First-principles data

H-free amorphous silicon oxycarbide (9% C) with one extra Ga atom (charge +1, mean over cells) was studied in PBEsol on r2SCAN geometries (remark: not checked against measurements; the glass is a bond-switching model), where its barrier to migrate 10 Å from its lowest site equals 0.48 eV.

Within r2SCAN+rVV10 on r2SCAN geometries, an extra Co atom in borosilicate glass with four B to 15 Si (charge +1, mean over cells) (remark: not checked against measurements; the glass is a bond-switching model) is found to have a barrier to migrate 10 Å from its lowest site of 0.77 eV.